## cubic TiNbMo₂ (space group Fm3̄m)
PBEsol results
bulk resistivity at room temperature: 11.5 μΩ·cm